Q: What does PBEsol give for LaBN2 in P-1 (-1.5% biaxial strain in the (010) plane)?
A: The largest La–ligand distance in the first coordination shell is 3.019 Å and the (010) out-of-plane strain is 1.389 %.

Q: What does PBEsol give for monoclinic LaBrCl₂ in #6 (+3% uniaxial deformation along [100])?
A: The largest La–ligand distance in the first coordination shell is 3.118 Å and the mean lateral strain ε_lat is -0.734 %.